Relaxed structures from a DFT study of these cases:
- bis(ethylcyclopentadienyl)ruthenium adsorbed on a full inhibitor layer of (dimethylamino)dimethyl(3,3,3-trifluoropropyl)silane (bound by SiMe2(C2H4CF3)(NMe2) + H* → SiC5H10F3* + C2H7N; 2.1 per nm²) on amorphous SiO2 with 4.1 OH per nm²
- the reaction O-H* + Ru(EtCp)2 → O-Ru(EtCp)* + EtCpH (Ru(EtCp)2 = bis(ethylcyclopentadienyl)ruthenium) at a full inhibitor layer of (dimethylamino)dimethyl(3,3,3-trifluoropropyl)silane (bound by SiMe2(C2H4CF3)(NMe2) + H* → SiC5H10F3* + C2H7N; 2.1 per nm²) on amorphous SiO2 with 4.1 OH per nm²
- the reaction O-[C5H10F3Si]* + Ru(EtCp)2 → O-Ru(EtCp)* + [C5H10F3Si]EtCp (Ru(EtCp)2 = bis(ethylcyclopentadienyl)ruthenium) at a full inhibitor layer of (dimethylamino)dimethyl(3,3,3-trifluoropropyl)silane (bound by SiMe2(C2H4CF3)(NMe2) + H* → SiC5H10F3* + C2H7N; 2.1 per nm²) on amorphous SiO2 with 4.1 OH per nm²
- bis(ethylcyclopentadienyl)ruthenium adsorbed on a full inhibitor layer of (dimethylamino)dimethyl(3,3,3-trifluoropropyl)silane (bound by SiMe2(C2H4CF3)(NMe2) + H* → SiC5H10F3* + C2H7N; 2.1 per nm²), less one molecule per cell, on amorphous SiO2 with 4.1 OH per nm²
- the reaction O-H* + Ru(EtCp)2 → O-Ru(EtCp)* + EtCpH (Ru(EtCp)2 = bis(ethylcyclopentadienyl)ruthenium) at a full inhibitor layer of (dimethylamino)dimethyl(3,3,3-trifluoropropyl)silane (bound by SiMe2(C2H4CF3)(NMe2) + H* → SiC5H10F3* + C2H7N; 2.1 per nm²), less one molecule per cell, on amorphous SiO2 with 4.1 OH per nm²
- the reaction O-[C5H10F3Si]* + Ru(EtCp)2 → O-Ru(EtCp)* + [C5H10F3Si]EtCp (Ru(EtCp)2 = bis(ethylcyclopentadienyl)ruthenium) at a full inhibitor layer of (dimethylamino)dimethyl(3,3,3-trifluoropropyl)silane (bound by SiMe2(C2H4CF3)(NMe2) + H* → SiC5H10F3* + C2H7N; 2.1 per nm²), less one molecule per cell, on amorphous SiO2 with 4.1 OH per nm²

They can include metastable forms and reference structures, such as a clean host or a free molecule. Learned potentials proposed many of the starting structures, and made any amorphous part.

A slab (C10F6H30O60Si31), relaxed in r2SCAN+rVV10 with the first 34 atoms held:
137
Lattice="12.0481 0 0 -0.1842 12.0409 0 0 0 27.5" pbc="T T F"
H 6.495 8.504 6
H 1.397 2.37 6.221
H 5.891 4.253 6.189
H 11.44 11.547 6.235
O 0.269 11.591 6.618
O 0.771 2.226 6.933
O 8.161 3.645 7.092
H 10.633 4.226 7.212
Si 6.606 3.958 7.436
Si 6.571 8.685 7.449
Si 0.771 0.764 7.654
O 7.192 10.182 7.743
H 2.94 4.14 7.884
Si 9.444 3.98 8.027
O 5.941 2.668 8.148
O 7.549 7.546 8.092
O 5.076 8.57 8.086
O 2.237 0.405 8.21
O 6.488 5.182 8.481
O 9.145 0.083 8.704
O 11.695 0.874 8.784
O 9.067 5.368 8.81
O 3.884 10.753 8.875
O 9.703 2.679 8.951
Si 7.654 6.183 8.968
Si 7.948 10.878 9
Si 3.326 0.06 9.347
Si 10.2 1.178 9.301
Si 4.285 9.267 9.312
O 8.806 9.659 9.647
O 2.968 8.441 9.835
O 6.863 11.426 10.101
O 5.329 9.28 10.562
O 2.308 11.819 10.685
Si 3.02 4.298 9.333
O 3.015 5.893 9.472
O 4.474 1.163 9.661
Si 5.368 2.513 9.666
O 4.39 3.747 9.993
O 1.811 3.598 10.156
O 7.326 6.449 10.527
Si 2.848 7.025 10.581
O 6.56 2.626 10.779
O 10.336 1.073 10.9
Si 9.19 9.483 11.219
O 1.406 6.797 11.291
O 11.738 3.248 11.544
O 10.665 10.03 11.491
O 4.134 7.039 11.583
Si 1.309 3.31 11.671
O 9.017 7.971 11.738
Si 7.085 11.488 11.708
Si 10.491 2.309 11.93
O 9.07 3.15 11.861
Si 4.972 8.404 11.923
O 7.967 0.852 12.036
Si 7.6 2.415 12.004
Si 7.677 7.085 11.966
Si 2.006 0.286 12.137
O 8.146 10.345 12.108
O 1.969 1.922 12.215
O 0.308 11.837 12.334
O 6.413 7.962 12.512
O 1.674 4.578 12.648
O 5.839 11.359 12.725
Si 1.145 6.125 12.752
Si 11.428 10.612 12.791
O 4.004 9.249 12.892
O 7.987 5.971 13.075
O 2.73 11.582 13.244
O 11.674 6.149 13.335
O 0.278 9.371 13.298
O 10.781 1.785 13.416
H 5.244 5.52 13.391
O 7.063 2.776 13.485
H 9.317 3.846 13.618
O 1.913 7.17 13.749
O 10.369 11.231 13.874
Si 3.363 10.279 13.976
C 4.839 5.182 14.345
H 7.916 10.284 14.296
H 4.865 4.091 14.352
H 3.793 5.497 14.374
Si 1.13 8.487 14.358
Si 5.935 11.332 14.387
Si 10.279 0.684 14.497
O 9.3 4.208 14.515
Si 8.563 5.656 14.559
F 3.539 2.019 14.727
O 8.737 1.042 14.787
Si 7.357 1.906 14.863
Si 11.3 6.485 14.913
O 2.28 9.482 14.896
O 7.144 10.374 14.863
O 4.545 10.748 14.949
O 6.207 0.787 14.956
O 9.7 6.736 15
H 1.179 3.033 15.1
H 5.888 8.25 15.095
O 0.033 7.857 15.372
O 7.386 5.602 15.655
H 2.454 4.048 15.753
O 11.82 5.279 15.824
Si 5.734 5.897 15.804
F 2.197 0.796 15.916
O 11.14 0.767 15.86
C 2.827 1.988 15.876
C 1.866 3.145 15.942
C 5.489 7.721 15.961
H 4.426 7.962 16.041
H 7.506 3.747 16.109
O 7.258 2.815 16.18
H 10.767 1.277 16.582
H 5.991 8.138 16.838
F 3.716 1.993 16.887
H 5.149 3.941 17.173
C 1.112 3.229 17.267
H 9.837 3.504 17.306
C 5.152 5.02 17.346
H 0.564 2.295 17.425
Si -0.049 4.709 17.37
H 4.104 5.317 17.479
C 10.31 4.223 17.982
H 9.655 5.098 18.032
H 1.692 6.333 18.017
H 1.828 3.301 18.092
C 0.71 6.051 18.404
H 0.09 6.95 18.415
H 6.946 4.936 18.571
C 5.929 5.332 18.621
H 6.001 6.406 18.81
H 10.345 3.781 18.981
H 0.85 5.723 19.437
F 5.193 3.384 19.753
C 5.285 4.724 19.838
F 4.028 5.19 20.027
F 5.976 5.004 20.961

A slab (C24F6H48O60RuSi31), relaxed in r2SCAN+rVV10 with the first 34 atoms held:
170
Lattice="12.0481 0 0 -0.1842 12.0409 0 0 0 30" pbc="T T F"
H 6.495 8.504 6
H 1.397 2.37 6.221
H 5.891 4.253 6.189
H 11.44 11.547 6.235
O 0.269 11.591 6.618
O 0.771 2.226 6.933
O 8.161 3.645 7.092
H 10.633 4.226 7.212
Si 6.606 3.958 7.436
Si 6.571 8.685 7.449
Si 0.771 0.764 7.654
O 7.192 10.182 7.744
H 2.94 4.14 7.884
Si 9.444 3.98 8.027
O 5.941 2.668 8.148
O 7.549 7.546 8.092
O 5.076 8.57 8.086
O 2.237 0.405 8.21
O 6.488 5.182 8.481
O 9.145 0.083 8.704
O 11.695 0.874 8.784
O 9.067 5.368 8.81
O 3.884 10.753 8.875
O 9.703 2.679 8.951
Si 7.654 6.183 8.968
Si 7.948 10.878 9.001
Si 3.326 0.06 9.346
Si 10.2 1.178 9.301
Si 4.285 9.267 9.312
O 8.806 9.659 9.647
O 2.968 8.441 9.835
O 6.863 11.426 10.101
O 5.329 9.28 10.562
O 2.308 11.819 10.685
Si 3.018 4.291 9.33
O 3.034 5.889 9.448
O 4.48 1.159 9.664
Si 5.369 2.514 9.661
O 4.382 3.737 9.997
O 1.802 3.601 10.155
O 7.325 6.457 10.524
Si 2.856 7.014 10.56
O 6.587 2.657 10.736
O 10.341 1.079 10.908
O 1.405 6.765 11.247
Si 9.183 9.501 11.228
O 10.645 10.065 11.535
O 11.756 3.215 11.588
O 4.137 7.026 11.57
Si 1.323 3.294 11.676
O 9.016 7.984 11.74
Si 7.076 11.502 11.703
O 9.091 3.146 11.895
Si 4.977 8.39 11.912
O 7.944 0.872 12.005
Si 10.502 2.279 11.99
Si 7.606 2.439 11.975
Si 7.68 7.092 11.96
Si 2.007 0.28 12.14
O 8.127 10.355 12.112
O 2.008 1.916 12.216
O 0.306 11.854 12.365
O 6.412 7.955 12.516
O 1.714 4.568 12.64
Si 1.166 6.108 12.715
O 5.818 11.373 12.709
Si 11.388 10.663 12.845
O 4.016 9.232 12.887
O 7.985 5.97 13.062
O 2.737 11.559 13.236
O 11.701 6.104 13.314
O 6.994 2.82 13.422
O 0.24 9.409 13.355
O 10.78 1.794 13.492
H 9.322 3.836 13.696
H 5.15 5.695 13.685
O 1.928 7.187 13.679
O 10.348 11.282 13.937
Si 3.377 10.261 13.962
Si 1.144 8.481 14.327
H 7.954 10.453 14.338
Si 5.915 11.365 14.365
Si 8.568 5.709 14.548
Si 10.242 0.745 14.644
H 4.845 4.229 14.611
O 9.243 4.233 14.575
C 4.799 5.318 14.649
O 8.639 1.067 14.669
F 3.64 2.013 14.717
H 3.754 5.622 14.74
Si 7.287 1.942 14.789
O 6.125 0.832 14.91
Si 11.318 6.463 14.878
O 9.732 6.786 14.928
O 2.307 9.452 14.884
O 7.14 10.428 14.853
O 4.549 10.738 14.946
H 1.69 3.578 15.061
H 5.884 8.371 15.298
O 0.098 7.792 15.354
F 1.904 0.978 15.506
O 7.44 5.757 15.685
H 0.366 11.106 15.664
C 2.801 1.956 15.768
O 11.748 5.267 15.844
H 10.158 9.618 15.918
C 2.146 3.282 16.009
Si 5.826 6.022 16.023
O 10.865 0.903 16.075
O 7.148 2.875 16.096
H 7.624 3.713 16.052
H 2.957 3.984 16.214
C 5.567 7.846 16.2
H 4.513 8.081 16.37
C 0.018 10.628 16.563
C 10.835 9.903 16.707
H 7.562 0.145 16.76
F 3.521 1.536 16.832
H 0.331 2.526 16.88
H 2.404 6.298 16.946
H 6.141 8.274 17.026
C 1.113 3.253 17.131
H 9.443 2.263 17.291
Si 0.351 4.943 17.329
H 5.419 4.107 17.554
C 5.554 5.185 17.681
C 1.647 6.224 17.732
H 1.198 7.215 17.841
C 0.66 10.738 17.811
C 7.386 12.023 17.833
Ru 10.701 11.724 17.882
H 5.429 0.225 18.036
H 9.579 7.768 18.016
H 7.335 10.937 17.966
H 1.604 11.225 18.003
H 1.584 2.925 18.064
H 4.631 5.584 18.115
C 10.712 9.541 18.076
H 6.338 1.712 18.279
C 9.375 1.903 18.317
H 10.188 4.389 18.285
H 7.634 4.956 18.279
C 8.855 0.478 18.402
C 6.342 0.639 18.466
H 8.66 9.156 18.508
C 11.021 5.03 18.575
C 6.725 5.454 18.626
H 10.65 6.055 18.629
C 9.631 8.668 18.641
H 2.157 5.98 18.668
H 6.953 6.522 18.697
C 11.848 10.1 18.764
C 10.733 1.668 18.942
H 8.753 2.607 18.896
H 11.537 2.384 18.954
H 6.323 0.479 19.547
C 9.297 11.889 19.504
H 11.334 4.743 19.581
C 10.659 0.588 19.838
H -0.006 10.007 19.822
C 6.489 4.98 20.032
H 8.95 10.989 19.99
F 6.271 3.653 20.103
C 9.838 8.276 20.097
H 10.794 7.766 20.234
H 9.051 7.601 20.434
H 11.373 0.338 20.61
F 5.425 5.584 20.605
F 7.557 5.243 20.824
H 9.836 9.147 20.756

A slab (C17F6H38O60RuSi31), relaxed in r2SCAN+rVV10 with the first 34 atoms held:
153
Lattice="12.0481 0 0 -0.1842 12.0409 0 0 0 30" pbc="T T F"
H 6.495 8.504 6
H 1.397 2.37 6.221
H 5.891 4.253 6.189
H 11.44 11.547 6.235
O 0.269 11.591 6.618
O 0.771 2.226 6.933
O 8.161 3.645 7.092
H 10.633 4.226 7.212
Si 6.606 3.958 7.436
Si 6.571 8.685 7.449
Si 0.771 0.764 7.654
O 7.192 10.182 7.744
H 2.94 4.14 7.884
Si 9.444 3.98 8.027
O 5.941 2.668 8.148
O 7.549 7.546 8.092
O 5.076 8.57 8.086
O 2.237 0.405 8.21
O 6.488 5.182 8.481
O 9.145 0.083 8.704
O 11.695 0.874 8.784
O 9.067 5.368 8.81
O 3.884 10.753 8.875
O 9.703 2.679 8.951
Si 7.654 6.183 8.968
Si 7.948 10.878 9.001
Si 3.326 0.06 9.346
Si 10.2 1.178 9.301
Si 4.285 9.267 9.312
O 8.806 9.659 9.647
O 2.968 8.441 9.835
O 6.863 11.426 10.101
O 5.329 9.28 10.562
O 2.308 11.819 10.685
Si 3.025 4.3 9.332
O 3.016 5.895 9.473
O 4.472 1.166 9.66
Si 5.369 2.513 9.668
O 4.396 3.751 9.99
O 1.82 3.598 10.157
O 7.325 6.448 10.527
Si 2.846 7.026 10.583
O 6.547 2.618 10.796
O 10.342 1.079 10.896
Si 9.19 9.485 11.22
O 1.402 6.792 11.292
O 11.738 3.264 11.52
O 10.663 10.035 11.495
O 4.127 7.042 11.59
Si 1.306 3.313 11.668
O 9.02 7.97 11.733
Si 7.092 11.492 11.708
O 9.062 3.172 11.817
Si 10.481 2.333 11.909
Si 4.974 8.404 11.922
O 7.983 0.851 12.031
Si 7.613 2.415 12.003
Si 7.681 7.086 11.964
Si 1.999 0.289 12.135
O 8.139 10.339 12.105
O 1.968 1.926 12.217
O 0.305 11.84 12.339
O 6.411 7.953 12.513
O 1.678 4.577 12.651
O 5.844 11.374 12.727
Si 1.151 6.123 12.756
Si 11.408 10.629 12.803
O 4.009 9.258 12.89
O 8.002 5.973 13.073
O 2.728 11.592 13.249
O 0.256 9.38 13.316
O 10.745 1.836 13.397
H 5.223 5.424 13.375
O 11.688 6.135 13.363
O 7.119 2.759 13.504
H 9.342 3.832 13.702
O 1.918 7.182 13.742
O 10.345 11.254 13.868
Si 3.368 10.287 13.971
C 4.852 5.075 14.34
H 4.943 3.988 14.363
H 3.789 5.328 14.38
Si 1.131 8.496 14.351
H 7.972 10.381 14.402
Si 5.944 11.334 14.386
Si 10.363 0.731 14.531
O 9.285 4.232 14.578
Si 8.559 5.688 14.568
O 8.794 1.028 14.847
Si 7.415 1.887 14.882
Si 11.309 6.484 14.934
O 2.282 9.49 14.891
O 7.126 10.338 14.86
O 4.547 10.761 14.947
O 6.245 0.782 14.967
F 3.4 1.817 14.982
O 9.712 6.759 15.003
H 5.811 8.233 15.099
H 0.99 2.809 15.307
O 0.053 7.856 15.387
O 11.349 0.915 15.747
O 7.377 5.689 15.657
H 2.284 3.91 15.78
Si 5.712 5.864 15.783
O 11.813 5.293 15.875
C 5.343 7.674 15.909
H 4.264 7.846 15.859
C 2.695 1.893 16.118
C 1.715 3.03 16.094
H 10.078 9.452 16.14
F 2.065 0.667 16.247
O 7.244 2.81 16.188
H 7.673 3.672 16.173
H 5.704 8.113 16.842
H 8.845 10.52 16.8
F 3.567 1.957 17.133
H 8.213 8.134 17.104
C 9.61 9.787 17.07
H 9.853 3.282 17.234
H 5.196 3.909 17.177
C 5.168 4.988 17.342
Ru 12.025 0 17.368
C 1.027 3.265 17.434
Si 11.852 4.7 17.422
H 4.115 5.26 17.492
H 0.468 9.286 17.481
H 0.48 2.359 17.75
H 9.414 4.925 17.745
C 8.95 8.593 17.765
C 10.146 4.12 17.87
C 10.64 10.443 17.926
H 9.69 7.832 18.023
C -0.014 10.07 18.047
H 1.78 3.444 18.209
H 1.405 6.397 18.23
H 6.992 4.97 18.522
C 0.42 6.046 18.549
C 5.964 5.333 18.596
H 11.8 6.91 18.571
H 8.451 8.902 18.686
H 6.009 6.411 18.775
C 10.436 11.555 18.815
H 10.097 3.787 18.91
H 9.688 0.042 18.958
C 0.614 10.92 19.008
H 1.658 10.909 19.281
C 11.687 11.849 19.467
H 0.521 5.68 19.574
F 5.318 3.372 19.76
C 5.374 4.715 19.834
F 4.109 5.145 20.058
H 0 0.614 20.163
F 6.089 5.021 20.936

A slab (C10F6H30O60Si31), relaxed in r2SCAN+rVV10 with the first 34 atoms held:
137
Lattice="12.0481 0 0 -0.1842 12.0409 0 0 0 27.5" pbc="T T F"
H 6.495 8.504 6
H 1.397 2.37 6.221
H 5.891 4.253 6.189
H 11.44 11.547 6.235
O 0.269 11.591 6.618
O 0.771 2.226 6.933
O 8.161 3.645 7.092
H 10.633 4.226 7.212
Si 6.606 3.958 7.436
Si 6.571 8.685 7.449
Si 0.771 0.764 7.654
O 7.192 10.182 7.743
H 2.94 4.14 7.884
Si 9.444 3.98 8.027
O 5.941 2.668 8.148
O 7.549 7.546 8.092
O 5.076 8.57 8.086
O 2.237 0.405 8.21
O 6.488 5.182 8.481
O 9.145 0.083 8.704
O 11.695 0.874 8.784
O 9.067 5.368 8.81
O 3.884 10.753 8.875
O 9.703 2.679 8.951
Si 7.654 6.183 8.968
Si 7.948 10.878 9
Si 3.326 0.06 9.347
Si 10.2 1.178 9.301
Si 4.285 9.267 9.312
O 8.806 9.659 9.647
O 2.968 8.441 9.835
O 6.863 11.426 10.101
O 5.329 9.28 10.562
O 2.308 11.819 10.685
Si 3.024 4.298 9.332
O 3.021 5.893 9.467
O 4.474 1.163 9.661
Si 5.371 2.511 9.668
O 4.393 3.745 9.993
O 1.814 3.601 10.158
O 7.321 6.452 10.527
Si 2.851 7.023 10.578
O 6.558 2.618 10.787
O 10.339 1.082 10.9
Si 9.186 9.476 11.218
O 1.41 6.789 11.287
O 11.736 3.258 11.54
O 10.66 10.029 11.486
O 4.136 7.036 11.581
Si 1.306 3.314 11.672
O 9.009 7.966 11.743
Si 7.084 11.488 11.708
Si 10.487 2.32 11.931
O 9.063 3.154 11.871
Si 4.967 8.406 11.921
O 7.978 0.845 12.033
Si 7.6 2.407 12.014
Si 7.665 7.084 11.97
Si 2.005 0.29 12.135
O 8.141 10.338 12.108
O 1.967 1.926 12.219
O 0.309 11.836 12.331
O 6.406 7.969 12.518
O 1.678 4.576 12.653
O 5.838 11.36 12.723
Si 1.151 6.124 12.751
Si 11.426 10.612 12.784
O 3.985 9.251 12.877
O 7.955 5.97 13.085
O 11.68 6.15 13.33
O 0.28 9.369 13.283
O 2.73 11.597 13.252
O 10.787 1.794 13.413
O 7.061 2.743 13.499
H 5.106 5.818 13.65
H 9.282 3.86 13.692
O 1.918 7.175 13.743
O 10.382 11.232 13.876
Si 3.36 10.281 13.967
H 7.857 10.176 14.161
Si 1.131 8.489 14.347
Si 5.947 11.302 14.388
Si 10.304 0.693 14.506
H 4.866 4.281 14.48
O 9.228 4.236 14.58
C 4.782 5.366 14.588
Si 8.53 5.707 14.581
H 3.726 5.617 14.713
O 8.767 1.042 14.806
O 7.159 10.321 14.809
Si 7.372 1.878 14.88
F 3.498 2.018 14.88
Si 11.288 6.503 14.899
O 2.271 9.494 14.889
O 4.548 10.729 14.939
O 6.234 0.746 14.977
O 9.695 6.783 14.956
H 1.219 3.204 15.16
O 0.035 7.865 15.364
H 5.864 8.388 15.574
O 7.395 5.744 15.711
O 11.77 5.294 15.825
H 0.003 0.626 15.914
F 1.989 0.83 15.896
O 11.117 0.858 15.886
C 2.722 1.991 15.978
H 2.501 4.067 15.989
Si 5.769 5.958 16.043
C 1.836 3.202 16.062
O 7.223 2.792 16.188
H 7.678 3.64 16.197
C 5.477 7.773 16.391
H 4.39 7.925 16.409
F 3.527 1.848 17.037
C 0.979 3.25 17.324
H 0.356 2.355 17.387
H 9.81 3.45 17.361
H 5.308 3.907 17.353
Si 11.893 4.749 17.387
F 6.039 10.596 17.411
C 5.362 4.974 17.568
C 6.077 8.231 17.721
H 7.168 8.277 17.67
H 9.5 5.108 17.915
C 10.198 4.268 17.974
H 4.396 5.294 17.971
H 1.571 6.405 18.014
H 1.622 3.25 18.21
C 5.605 9.585 18.186
F 4.259 9.665 18.222
H 6.105 5.113 18.356
C 0.594 6.111 18.408
H -0.038 7.002 18.41
H 5.818 7.544 18.53
H 10.216 3.924 19.011
H 0.734 5.797 19.445
F 6.046 9.842 19.438

A slab (C10F6H30O60Si31), relaxed in r2SCAN+rVV10 with the first 34 atoms held:
137
Lattice="12.0481 0 0 -0.1842 12.0409 0 0 0 27.5" pbc="T T F"
H 6.495 8.504 6
H 1.397 2.37 6.221
H 5.891 4.253 6.189
H 11.44 11.547 6.235
O 0.269 11.591 6.618
O 0.771 2.226 6.933
O 8.161 3.645 7.092
H 10.633 4.226 7.212
Si 6.606 3.958 7.436
Si 6.571 8.685 7.449
Si 0.771 0.764 7.654
O 7.192 10.182 7.743
H 2.94 4.14 7.884
Si 9.444 3.98 8.027
O 5.941 2.668 8.148
O 7.549 7.546 8.092
O 5.076 8.57 8.086
O 2.237 0.405 8.21
O 6.488 5.182 8.481
O 9.145 0.083 8.704
O 11.695 0.874 8.784
O 9.067 5.368 8.81
O 3.884 10.753 8.875
O 9.703 2.679 8.951
Si 7.654 6.183 8.968
Si 7.948 10.878 9
Si 3.326 0.06 9.347
Si 10.2 1.178 9.301
Si 4.285 9.267 9.312
O 8.806 9.659 9.647
O 2.968 8.441 9.835
O 6.863 11.426 10.101
O 5.329 9.28 10.562
O 2.308 11.819 10.685
Si 3.016 4.298 9.335
O 3.006 5.893 9.477
O 4.475 1.164 9.663
Si 5.37 2.514 9.669
O 4.388 3.746 9.99
O 1.809 3.6 10.167
O 7.304 6.468 10.514
Si 2.852 7.026 10.588
O 6.555 2.63 10.791
O 10.348 1.09 10.901
Si 9.196 9.478 11.214
O 1.418 6.798 11.316
O 10.675 10.031 11.466
O 11.742 3.257 11.572
O 4.14 7.035 11.587
Si 1.313 3.315 11.686
O 9.014 7.966 11.729
Si 7.098 11.484 11.709
Si 10.486 2.321 11.944
O 9.066 3.157 11.887
Si 4.973 8.403 11.921
O 7.982 0.849 12.01
Si 7.603 2.41 12.013
Si 7.663 7.092 11.952
Si 2.023 0.295 12.138
O 8.164 10.345 12.11
O 1.983 1.929 12.227
O 0.33 11.833 12.345
O 6.415 7.979 12.517
O 1.693 4.576 12.666
O 5.869 11.349 12.749
Si 1.165 6.121 12.777
Si 11.452 10.593 12.764
O 3.99 9.254 12.871
O 7.961 5.945 13.027
O 0.309 9.34 13.231
O 2.769 11.614 13.245
O 10.779 1.78 13.427
O 11.697 6.143 13.365
O 7.065 2.715 13.507
H 9.259 3.897 13.85
O 1.938 7.161 13.776
O 10.412 11.196 13.872
Si 3.371 10.286 13.961
Si 1.147 8.493 14.334
H 7.905 10.186 14.311
Si 5.955 11.281 14.411
Si 10.306 0.65 14.496
Si 8.479 5.823 14.557
O 9.141 4.336 14.702
O 8.755 0.969 14.764
O 9.658 6.912 14.841
Si 7.38 1.835 14.872
Si 11.238 6.579 14.896
O 2.268 9.512 14.87
O 7.14 10.295 14.885
O 6.224 0.731 15.009
O 4.555 10.706 14.951
H 4.275 5.484 15.202
F 3.522 1.736 15.33
O 0.031 7.912 15.353
H 2.053 3.865 15.538
H 0.675 2.778 15.586
O 7.308 6.019 15.605
F 1.894 0.411 15.882
O 11.081 0.819 15.9
O 11.546 5.413 15.931
H 11.988 0.504 15.973
H 4.958 4.038 15.974
H 7.999 3.488 16.102
C 4.672 5.079 16.139
H 4.938 8.143 16.136
O 7.344 2.781 16.174
C 1.363 3.352 16.216
C 2.82 1.302 16.385
Si 6.116 6.079 16.742
H 3.863 5.099 16.876
H 6.479 8.521 16.87
C 5.606 7.868 16.961
C 2.146 2.418 17.133
Si 0.312 4.614 17.111
F 3.638 0.587 17.162
H 1.939 6.453 17.357
F 3.282 9.656 17.543
H 10.552 3.025 17.631
H 2.938 2.95 17.665
H 1.509 1.945 17.886
C 1.344 5.85 18.049
C 11.106 3.779 18.196
H 7.114 4.356 18.209
F 5.195 10.464 18.171
C 6.813 5.398 18.329
C 4.909 8.114 18.299
C 4.301 9.487 18.408
H 4.09 7.409 18.477
H 10.393 4.507 18.589
H 0.708 6.536 18.614
H 7.683 5.974 18.656
H 2.025 5.372 18.758
H 11.567 3.28 19.052
H 6.073 5.431 19.133
H 5.608 8.013 19.132
F 3.799 9.704 19.647

A slab (C24F6H48O60RuSi31), relaxed in r2SCAN+rVV10 with the first 34 atoms held:
170
Lattice="12.0481 0 0 -0.1842 12.0409 0 0 0 30" pbc="T T F"
H 6.495 8.504 6
H 1.397 2.37 6.221
H 5.891 4.253 6.189
H 11.44 11.547 6.236
O 0.269 11.591 6.618
O 0.771 2.226 6.933
O 8.161 3.645 7.092
H 10.633 4.226 7.212
Si 6.606 3.958 7.436
Si 6.571 8.685 7.449
Si 0.771 0.764 7.654
O 7.192 10.182 7.744
H 2.94 4.14 7.884
Si 9.444 3.98 8.027
O 5.941 2.668 8.148
O 7.549 7.546 8.092
O 5.076 8.57 8.086
O 2.237 0.405 8.21
O 6.488 5.182 8.481
O 9.145 0.083 8.704
O 11.695 0.874 8.784
O 9.067 5.368 8.81
O 3.884 10.753 8.875
O 9.703 2.679 8.951
Si 7.654 6.183 8.968
Si 7.948 10.878 9.001
Si 3.326 0.06 9.346
Si 10.2 1.178 9.301
Si 4.285 9.267 9.312
O 8.806 9.659 9.647
O 2.968 8.441 9.835
O 6.863 11.426 10.101
O 5.329 9.28 10.562
O 2.308 11.819 10.685
Si 3.02 4.284 9.328
O 3.018 5.881 9.454
O 4.476 1.161 9.663
Si 5.376 2.51 9.682
O 4.39 3.743 9.993
O 1.808 3.563 10.134
O 7.321 6.432 10.533
Si 2.858 7.013 10.562
O 10.316 1.083 10.903
O 6.512 2.613 10.867
Si 9.214 9.47 11.204
O 1.412 6.77 11.258
O 11.717 3.256 11.533
O 10.705 9.976 11.468
Si 1.287 3.284 11.645
O 4.143 7.021 11.565
O 9.027 7.958 11.695
Si 7.104 11.452 11.717
O 9.027 3.147 11.838
Si 10.448 2.337 11.927
Si 4.96 8.397 11.909
Si 7.671 7.108 11.956
Si 1.979 0.262 12.126
O 7.915 0.833 12.108
Si 7.592 2.407 12.075
O 8.204 10.354 12.094
O 1.924 1.893 12.216
O 0.302 11.773 12.324
O 6.414 8.015 12.479
O 1.708 4.539 12.612
Si 1.173 6.08 12.711
O 5.868 11.222 12.742
Si 11.442 10.536 12.786
O 3.964 9.218 12.877
O 7.977 6.099 13.157
O 2.688 11.548 13.237
O 11.702 6.085 13.287
O 0.249 9.277 13.33
O 10.765 1.777 13.398
O 7.165 2.721 13.63
O 1.955 7.112 13.706
O 10.426 11.176 13.889
Si 3.309 10.238 13.956
Si 1.143 8.385 14.353
Si 5.925 11.171 14.39
Si 10.381 0.644 14.486
H 7.104 9.169 14.628
F 3.618 1.847 14.669
H 7.352 4.474 14.686
Si 8.186 6.448 14.759
O 8.865 0.957 14.911
Si 11.328 6.34 14.87
O 2.252 9.428 14.893
O 7.042 10.126 14.931
O 4.472 10.741 14.928
O 6.348 0.587 15
Si 7.451 1.751 14.958
H 1.203 2.846 15.018
O 9.777 6.64 15.035
O 7.386 7.703 15.284
O 7.741 5.001 15.402
O 0.111 7.677 15.383
H 2.49 3.894 15.581
O 11.796 5.06 15.713
H 5.292 5.952 15.723
H 0.137 0.518 15.83
F 2.216 0.646 15.829
O 11.276 0.833 15.823
C 2.878 1.847 15.789
C 1.917 2.999 15.832
H 10.298 9.148 15.972
H 5.101 8.467 16.139
O 7.293 2.598 16.311
H 7.57 3.532 16.3
H 4.978 4.306 16.291
H 3.699 5.536 16.36
C 4.773 5.363 16.481
F 3.736 1.827 16.825
C 9.724 9.267 16.875
Ru 7.583 9.123 16.95
H 9.321 11.462 16.954
C 1.217 3.125 17.181
C 5.39 8.63 17.169
H 5.549 10.842 17.192
H 10.01 3.097 17.282
Si -0.034 4.523 17.265
H 0.698 2.193 17.42
C 9.215 10.487 17.404
H 9.505 7.17 17.648
C 5.606 9.904 17.73
H 7.694 6.198 17.836
C 9.297 8.223 17.767
C 10.399 3.893 17.923
H 1.577 6.296 17.883
H 1.962 3.268 17.967
H 9.645 4.679 17.983
H 3.726 7.658 17.994
Si 5.291 5.906 18.194
C 0.625 5.935 18.285
H -0.06 6.786 18.305
C 4.802 7.737 18.254
H 6.889 0.37 18.359
H 8.531 0.998 18.352
H 7.352 4.556 18.396
H 4.912 2.952 18.535
C 7.099 5.61 18.531
C 8.528 10.234 18.624
C 8.54 8.81 18.83
H 10.528 3.477 18.927
C 7.771 0.532 18.98
C 5.292 9.83 19.15
H 3.273 4.826 19.158
H 0.796 5.618 19.317
C 4.329 4.858 19.446
C 4.891 3.435 19.515
C 4.866 8.594 19.485
H 7.373 5.894 19.551
C 8.086 11.275 19.6
H 8.098 8.291 19.668
H 7.504 1.248 19.759
H 5.341 10.669 19.831
H 5.917 3.437 19.89
F 2.823 2.399 20.062
H 2.682 7.028 20.207
H 8.961 11.492 20.227
H 7.343 10.85 20.275
C 4.116 2.532 20.432
H 4.365 5.304 20.443
F 4.639 1.286 20.462
H 2.338 8.696 20.651
C 4.429 8.164 20.845
C 2.938 7.822 20.908
H 5.013 7.293 21.169
H 4.651 8.964 21.556
F 4.107 2.981 21.705
H 2.653 7.491 21.908
